DFT results

At the PBEsol level, the (100) surface of tetragonal Pd5Ni2 (I4/mmm, #139) (5.4 Å thick) shows a computed band gap of 0.00 eV.